Calculated properties

Calculations on the interface between CuAu(101) and Ti-terminated PbTiO3(100) with r2SCAN+rVV10 with HSE06 band edges yield a barrier height ΦBn of 0.83 eV. With r2SCAN+rVV10 with HSE06 band edges, we obtain for RbLuS2(0001) with a cubic ZrO2(111) overlayer a valence band offset (ZrO2 relative to RbLuS2) of -4.43 eV and a conduction band offset (ZrO2 relative to RbLuS2) of -2.67 eV.